Q: What does r²SCAN give for hexagonal CsBaSb [#194]?
A: The density is 5.10 g/cm³, the energy above competing phases is 25 meV/atom and the cohesive energy is 2.74 eV/atom.

Q: What does r²SCAN give for hexagonal HfNbB4 [#191]?
A: The density is 9.12 g/cm³, the energy above competing phases is -1 meV/atom, the cohesive energy is 7.17 eV/atom and the states at Fermi level is 0.22 per eV per atom.

Q: What does r2SCAN+U give for monoclinic V2P2O7 [#12]?
A: The density is 3.71 g/cm³ and the energy above competing phases is 23 meV/atom.

Task: estimate the HSE result for tetragonal LaNd2BiThO4Te [#99].
Answer: density 8.16 g/cm³ and energy above competing phases 65 meV/atom

Q: What does GGA-PBEsol give for monoclinic Pd2Au3 [#12]?
A: The density is 16.73 g/cm³, the energy above competing phases is -3 meV/atom and the states at Fermi level is 0.33 per eV per atom.

Task: estimate the r2SCAN+U result for tetragonal Zn4MoO5 [#131].
Answer: density 5.89 g/cm³ and energy above competing phases 65 meV/atom

Task: estimate the r2SCAN+rVV10 result for hexagonal BaIn2P2 [#194].
Answer: density 5.14 g/cm³, energy above competing phases 6 meV/atom and cohesive energy 3.69 eV/atom

Task: estimate the r2SCAN+rVV10 result for monoclinic GaPSe2S2 [#5].
Answer: density 3.73 g/cm³, energy above competing phases 2 meV/atom and cohesive energy 3.45 eV/atom